Simulation summary

HfVSi4 (Amm2), (010) surface, 3.6 Å film | DFT-PBE | surface formation energy: 1.90 J/m2